Formula; Space group; Method; Smallest energy separation ΔE between EF and a Weyl or Dirac crossing with the HSE06 hybrid functional [eV]; Reciprocal-space spacing of the Weyl points (WPs) closest to the Fermi level with the HSE06 hybrid functional [Å⁻¹]; Minimum HSE06 gap on a sphere enclosing the nearest Weyl or Dirac point [eV]; Base-10 logarithm of the electron carrier concentration per cubic centimeter at 300 K, calculated with the HSE06 hybrid functional
PbSn₃Se₄; Pm3̄m, No. 221; HSE06 with spin-orbit coupling; 0.02; 0.00; 0.010; 19.2